NiRh4 (Immm) was studied in DFT (r2SCAN), where its mean Bader charge (Ni) equals 0.23 e and its mean Bader charge (Rh) equals -0.06 e.
Within DFT (r2SCAN), Rh3Au2In8 (Cmmm) is found to have a mean Bader charge (Rh) of -0.83 e, a mean Bader charge (Au) of -1.05 e and a mean Bader charge (In) of 0.58 e.
Within DFT (r2SCAN), Cr3Ni12Cu (P4/mmm) is found to have a mean Bader charge (Cr) of 0.85 e, a mean Bader charge (Ni) of -0.21 e and a mean Bader charge (Cu) of 0.02 e.
CsBiCd2Br8 (C2/m) was studied in r²SCAN+rVV10, where its mean Bader charge (Cs) equals 0.88 e, its mean Bader charge (Bi) equals 1.53 e, its mean Bader charge (Cd) equals 1.03 e and its mean Bader charge (Br) equals -0.56 e.
Ba2NiP2 (C2/m) was studied in r²SCAN+rVV10, where its mean Bader charge (Ba) equals 1.24 e, its mean Bader charge (Ni) equals -0.15 e and its mean Bader charge (P) equals -1.17 e.
Within DFT (r2SCAN), Sr2Ge (Fm-3m) is found to have a mean Bader charge (Sr) of 1.30 e and a mean Bader charge (Ge) of -2.59 e.
Cs2SrInSb2 (Ibam) was studied in r²SCAN+rVV10, where its mean Bader charge (Cs) equals 0.68 e, its mean Bader charge (Sr) equals 1.31 e, its mean Bader charge (In) equals 0.20 e and its mean Bader charge (Sb) equals -1.43 e.
ErPd3S4 (Pm-3n) was studied in DFT (r2SCAN), where its mean Bader charge (Er) equals 2.03 e, its mean Bader charge (Pd) equals 0.30 e and its mean Bader charge (S) equals -0.73 e.
VMn2Pd5 (Pbam) was studied in DFT (r2SCAN), where its mean Bader charge (V) equals 1.08 e, its mean Bader charge (Mn) equals 0.84 e and its mean Bader charge (Pd) equals -0.55 e.
Within DFT (r2SCAN), Ce2RhIr (P2_1/m) is found to have a mean Bader charge (Ce) of 1.33 e, a mean Bader charge (Rh) of -1.16 e and a mean Bader charge (Ir) of -1.50 e.
Zr2Pd4Al3 (C2/m) was studied in DFT (r2SCAN), where its mean Bader charge (Zr) equals 1.65 e, its mean Bader charge (Pd) equals -1.71 e and its mean Bader charge (Al) equals 1.18 e.
Within DFT (r2SCAN), Sr2Pt6GeSi (C2/m) is found to have a mean Bader charge (Sr) of 1.48 e, a mean Bader charge (Pt) of -0.80 e, a mean Bader charge (Ge) of 0.49 e and a mean Bader charge (Si) of 1.38 e.
Within DFT (r2SCAN), TiPd2Pt9 (P4/mmm) is found to have a mean Bader charge (Ti) of 1.71 e, a mean Bader charge (Pd) of 0.16 e and a mean Bader charge (Pt) of -0.23 e.
Within DFT (r2SCAN), Ba2Cu3InGe4 (P-4m2) is found to have a mean Bader charge (Ba) of 1.23 e, a mean Bader charge (Cu) of -0.18 e, a mean Bader charge (In) of 0.26 e and a mean Bader charge (Ge) of -0.54 e.
CaHfAu4 (P4/mmm) was studied in DFT (r2SCAN), where its mean Bader charge (Ca) equals 1.38 e, its mean Bader charge (Hf) equals 1.91 e and its mean Bader charge (Au) equals -0.82 e.
PtI3Br (Cc) was studied in r²SCAN+rVV10, where its mean Bader charge (Pt) equals 0.18 e, its mean Bader charge (I) equals 0.05 e and its mean Bader charge (Br) equals -0.33 e.
NaTlPuF6 (P-31c) was studied in r²SCAN+U, where its mean Bader charge (Na) equals 0.91 e, its mean Bader charge (Tl) equals 0.92 e, its mean Bader charge (Pu) equals 2.73 e and its mean Bader charge (F) equals -0.76 e.
Ag5ZnAl6 (C2/m) was studied in DFT (r2SCAN), where its mean Bader charge (Ag) equals -0.82 e, its mean Bader charge (Zn) equals -0.38 e and its mean Bader charge (Al) equals 0.75 e.
Within DFT (r2SCAN), Tb2Co3Si5 (Ibam) is found to have a mean Bader charge (Tb) of 1.56 e, a mean Bader charge (Co) of -0.76 e and a mean Bader charge (Si) of -0.17 e.
Within DFT (r2SCAN), SrNiAgGe2 (I-4m2) is found to have a mean Bader charge (Sr) of 1.39 e, a mean Bader charge (Ni) of -0.21 e, a mean Bader charge (Ag) of -0.35 e and a mean Bader charge (Ge) of -0.41 e.
Within DFT (r2SCAN), La(CN2)Cl (P2_1/m) is found to have a mean Bader charge (La) of 2.18 e, a mean Bader charge (C) of 1.77 e, a mean Bader charge (N) of -1.60 e and a mean Bader charge (Cl) of -0.75 e.
TiTa5Nb4 (P4/mmm) was studied in DFT (r2SCAN), where its mean Bader charge (Ti) equals 0.91 e, its mean Bader charge (Ta) equals -0.24 e and its mean Bader charge (Nb) equals 0.07 e.
Sc5Sb3N (P63/mcm) was studied in DFT (r2SCAN), where its mean Bader charge (Sc) equals 1.47 e, its mean Bader charge (Sb) equals -1.82 e and its mean Bader charge (N) equals -1.90 e.
Within DFT (r2SCAN), KYP4O12 (P2_1) is found to have a mean Bader charge (K) of 0.89 e, a mean Bader charge (Y) of 2.42 e, a mean Bader charge (P) of 3.88 e and a mean Bader charge (O) of -1.57 e.